Simulation summary

Within mTASK, the CoFe2NiPt2 (110) surface (space group #99) (3.7 Å slab) is found to have a density of states within about 0.2 eV of the Fermi level of 0.656 states/eV per atom, a spin polarisation near the Fermi level of -61.16 % and a largest spin moment on one atom of 3.604 μB.
The (001) surface of Sc4FeTe (space group C2/c) (5.1 Å film) was studied in optPBE-vdW, where its density of states within about 0.2 eV of the Fermi level equals 1.226 states/eV per atom.
the Ba2MnSe6Ti (10-10) surface (space group #164) (12.0 Å slab) was studied in DFT (r2SCAN) (remark: not the ground state), where its density of states within about 0.2 eV of the Fermi level equals 0.242 states/eV per atom, its spin polarisation near the Fermi level equals 4.89 % and its largest spin moment on one atom equals 3.084 μB.
Within DFT-LDA, the Hf2Se3 (010) surface (space group #15) (5.6 Å slab) (remark: doubtful) is found to have a density of states within about 0.2 eV of the Fermi level of 0.638 states/eV per atom.